First-principles data

PBE+D3 predicts that the (100) surface plane of Ga2In3P5 (I-4m2) (6.1 Å thin film) (remark: doubtful: it includes the strain energy of another functional's geometry) has a γ_surf of 0.85 J/m2.